DFT results

## orthorhombic strontium bismuth tantalate (space group Cmc21, orthorhombic), Se replacing O, substitutional site 8b, coordination number 1 with Ta ligands, mean bond length at the site 1.89 Å
DD-RSH-CAM results
remark: a further charge may be stable
most positive stable charge: 6 e
minimum stable charge q_min: 0.00 e

## cubic STO (space group Pm-3m, cubic), In replacing Ti
r2SCAN with HSE06 band edges results
remark: this method missed its lab check
most positive stable charge: 1 e
minimum stable charge q_min: -1 e